First-principles data

Crystal; Case; Theory; Remark; Result
free-standing (011) slab of polar orthorhombic (Pca21) HfO2 with 8 cation layers; c as the polar axis, 3 surface oxygen exchanged one-for-one for NH on each side per 37 Å² cell; r²SCAN+rVV10; "not checked against measurements; includes the effect of the field from its faces' net charge"; "surface excess energy per unit area, averaged over the top and bottom surfaces and referenced to the crystal and free NH3 and H2O at 0 K 3.402 J/m2; total energy referenced to the monoclinic (P21/c) bulk crystal and isolated NH3 and H2O at T = 0 K 1030.4 meV per cation"
free-standing (111) slab of polar orthorhombic (Pca21) ZrO2 with 5 cation layers; c as the polar axis, biaxial strain of -3%, no adsorbates, positive and negative faces defined by the unrelaxed slab's polarization; one-shot HSE06 on r²SCAN+rVV10 orbitals and geometries; "not checked against measurements; the film left that phase as it relaxed, and what it became depends on the search"; "slab excess energy over the equally strained bulk, divided by the combined area of both faces 0.927 J/m2; energy above the unstrained bulk P21/c phase 385.7 meV per cation"
free-standing (001) slab of polar orthorhombic (Pca21) Hf0.5Zr0.5O2 with 6 cation layers; polar axis ∥ c, alternating Hf/Zr planes, 1 HCl added per face per 26 Å², +/− faces from as-cut P; one-shot HSE06 on r²SCAN+rVV10 orbitals and geometries; "not checked against measurements; the film left that phase as it relaxed, and what it became depends on the search"; "surface excess energy per unit area relative to the parent crystal and gaseous HCl at 0 K, averaged over both sides 0.596 J/m2; E_rel w.r.t. monoclinic P21/c bulk and HCl(g) at 0 K 230.8 meV per cation"
(001) slab in vacuum with 2 cation layers cleaved from bulk α-PbO2-type GeO2 (space group Pbcn); Miller indices referred to a 4.3 × 5.3 × 4.8 Å cell, clean surface; PBEsol on r²SCAN+rVV10 geometries; "not checked against measurements; the film left that phase as it relaxed, and what it became depends on the search"; "surface excess energy per unit area relative to the parent crystal, averaged over both sides 0.884 J/m2; energy relative to bulk rutile (P42/mnm) 730.2 meV per cation; vacuum-level difference ΔE_vac between the two sides (absolute value) 0.00 eV"
a free-standing (0001) film of 6 cation layers cut from wurtzite (P63mc) AlN; 2×2 cell, with 2 × (F⁻ added on the positive face and H⁺ added on the negative face) per 33 Å² cell; one-shot HSE06 on r²SCAN+rVV10 orbitals and geometries; "not checked against measurements; includes the effect of the field from its faces' net charge"; "surface excess energy per unit area relative to the parent crystal and gaseous HF at 0 K, averaged over both sides 0.783 J/m2; excess energy over bulk wurtzite (space group P63mc) and isolated HF at 0 K 135.8 meV per cation"
free-standing wurtzite (P6_3mc) ZnO(10-10) slab with 2 cation layers; uncovered surfaces; r²SCAN+rVV10; "not checked against measurements; the film left that phase as it relaxed, and what it became depends on the search"; "surface excess energy per unit area relative to the parent crystal, averaged over both sides 1.198 J/m2; total energy minus that of bulk wurtzite (B4, P63mc) 627.9 meV per cation; vacuum-level difference ΔE_vac between the two sides (absolute value) 0.00 eV"